Calculated properties

BLYP gives IrAg (P6̄m2, no. 187) a density of states within about 0.2 eV of the Fermi level of 1.122 states/eV per atom, a mean Fermi velocity of 3.327 10⁵ m/s, a Drude plasma energy (mean over directions) of 6.255 eV, a Drude plasma energy (in the basal plane) of 7.419 eV, a Drude plasma energy (along c) of 2.704 eV and a resistivity times mean free path, ρλ (mean over directions) of 7.729 10⁻¹⁶ Ω m².
DFT-LDA predicts that fluorite-type platinum dialuminide (Fm3̄m, no. 225) has a density of states within about 0.2 eV of the Fermi level of 0.387 states/eV per atom and a mean Fermi velocity of 9.994 10⁵ m/s.
vdW-DF-C09 predicts that Ti₂NbCN₂ (I4/mmm, no. 139) (lattice parameters set to Ti₂HfCN₂ values) has a density of states within about 0.2 eV of the Fermi level of 0.363 states/eV per atom.
vdW-DF-cx predicts that hexagonal magnesium diboride has a density of states within about 0.2 eV of the Fermi level of 0.237 states/eV per atom and a mean Fermi velocity of 8.283 10⁵ m/s.
r²SCAN gives fluorite-type PtSn₂ a density of states within about 0.2 eV of the Fermi level of 0.316 states/eV per atom, a mean Fermi velocity of 9.350 10⁵ m/s, a Drude plasma energy (mean over directions) of 5.894 eV and a resistivity times mean free path, ρλ (mean over directions) of 14.61 10⁻¹⁶ Ω m².
GGA-PBE predicts that lanthanum nickel borocarbide (I4/mmm, no. 139) has a density of states within about 0.2 eV of the Fermi level of 0.388 states/eV per atom.
r²SCAN gives hexagonal close-packed lutecium a density of states within about 0.2 eV of the Fermi level of 1.649 states/eV per atom, a mean Fermi velocity of 3.021 10⁵ m/s, a Drude plasma energy (mean over directions) of 4.101 eV, a Drude plasma energy (in the basal plane) of 3.433 eV, a Drude plasma energy (along c) of 5.185 eV and a resistivity times mean free path, ρλ (mean over directions) of 10.18 10⁻¹⁶ Ω m².
GGA-PBEsol gives VNbN₂ (P6̄m2, no. 187) a density of states within about 0.2 eV of the Fermi level of 0.156 states/eV per atom, a mean Fermi velocity of 2.428 10⁵ m/s, a Drude plasma energy (mean over directions) of 1.604 eV, a Drude plasma energy (in the basal plane) of 1.739 eV, a resistivity times mean free path, ρλ (mean over directions) of 51.17 10⁻¹⁶ Ω m² and a resistivity times mean free path, ρλ (in the basal plane) of 44.62 10⁻¹⁶ Ω m².
r²SCAN gives TiIrAl (I4mm) a density of states within about 0.2 eV of the Fermi level of 0.741 states/eV per atom, a mean Fermi velocity of 2.596 10⁵ m/s, a shear modulus (Hill average) of 85.10 GPa, a Young's modulus (Hill average) of 220.4 GPa, an elastic constant C11 of 326.8 GPa and an elastic constant C12 of 97.36 GPa.
GGA-PBEsol predicts that hexagonal niobium diboride has a density of states within about 0.2 eV of the Fermi level of 0.327 states/eV per atom, a mean Fermi velocity of 8.349 10⁵ m/s, a Drude plasma energy (mean over directions) of 8.502 eV, a Drude plasma energy (in the basal plane) of 8.362 eV, a Drude plasma energy (along c) of 8.774 eV and a resistivity times mean free path, ρλ (mean over directions) of 6.060 10⁻¹⁶ Ω m².
r²SCAN+D3(BJ) gives niobium dicarbide (P6/mmm, no. 191) (lattice parameters set to NbB₂ values) a density of states within about 0.2 eV of the Fermi level of 0.487 states/eV per atom and a mean Fermi velocity of 7.886 10⁵ m/s.
GGA-PBE predicts that NbRuRhAl (P4mm) has a density of states within about 0.2 eV of the Fermi level of 0.650 states/eV per atom and a mean Fermi velocity of 4.056 10⁵ m/s.
SCAN gives RuCoGa₂ (P4/mmm, no. 123) a density of states within about 0.2 eV of the Fermi level of 0.478 states/eV per atom and a mean Fermi velocity of 4.309 10⁵ m/s.
r²SCAN predicts that TaW₃ (Pm3̄m, no. 221) has a density of states within about 0.2 eV of the Fermi level of 1.284 states/eV per atom and a mean Fermi velocity of 3.623 10⁵ m/s.
DFT-LDA predicts that γ-TiAl (P4/mmm) has a density of states within about 0.2 eV of the Fermi level of 0.909 states/eV per atom, a mean Fermi velocity of 3.696 10⁵ m/s, a Drude plasma energy (mean over directions) of 4.922 eV, a Drude plasma energy (in the basal plane) of 5.103 eV, a Drude plasma energy (along c) of 4.538 eV and a resistivity times mean free path, ρλ (mean over directions) of 8.571 10⁻¹⁶ Ω m².
PW91 gives Hg₂S (Pn3̄m, no. 224) (remark: doubtful) a density of states within about 0.2 eV of the Fermi level of 0.708 states/eV per atom.
revPBE gives HfIr3 (Pm-3m) a density of states within about 0.2 eV of the Fermi level of 0.735 states/eV per atom and a mean Fermi velocity of 4.757 10⁵ m/s.
WC predicts that hcp La (P63/mmc) (-0.75% biaxial strain in the (10-10) plane) has a density of states within about 0.2 eV of the Fermi level of 1.855 states/eV per atom.
GGA-PBEsol gives L12 AuCu₃ (at a pressure of 12 GPa) a density of states within about 0.2 eV of the Fermi level of 0.262 states/eV per atom, a shear modulus (Hill average) of 72.79 GPa, a Young's modulus (Hill average) of 197.9 GPa, an elastic constant C11 of 289.5 GPa, an elastic constant C12 of 207.9 GPa and an elastic constant C44 of 107.2 GPa. Experiment gives AuCu3 (L1_2, Pm-3m) at ambient pressure a C11 of 187 GPa (single crystal, 298 K). Experiment gives AuCu3 (fcc, Fm-3m) at ambient pressure a Young's modulus of 114.74 GPa (polycrystal). Experiment gives AuCu3 (fcc, Pm-3m) at ambient pressure a C12 of 138.3 GPa (single crystal, ordered) and a C44 of 66.3 GPa (single crystal, ordered).
WC predicts that Ga₃Pt (Pm3̄n, no. 223) has a density of states within about 0.2 eV of the Fermi level of 0.394 states/eV per atom.
GGA-PBEsol gives Ag₂Cd (R3̄m, no. 166) (lattice parameters set to Ag₂In values) a density of states within about 0.2 eV of the Fermi level of 0.285 states/eV per atom, a Drude plasma energy (mean over directions) of 8.154 eV, a Drude plasma energy (in the basal plane) of 7.850 eV, a Drude plasma energy (along c) of 8.729 eV, a resistivity times mean free path, ρλ (mean over directions) of 10.10 10⁻¹⁶ Ω m² and a resistivity times mean free path, ρλ (in the basal plane) of 10.59 10⁻¹⁶ Ω m².
GGA-PBE predicts that A15 V₃Ir (Pm3̄n, no. 223) has a density of states within about 0.2 eV of the Fermi level of 0.650 states/eV per atom.
GGA-PBE predicts that rhombohedral Sb (R-3m) (at 2 GPa) (remark: doubtful) has a density of states within about 0.2 eV of the Fermi level of 0.081 states/eV per atom.
GGA-PBE gives HgMgBi (P4/nmm, no. 129) (remark: doubtful) a density of states within about 0.2 eV of the Fermi level of 0.410 states/eV per atom.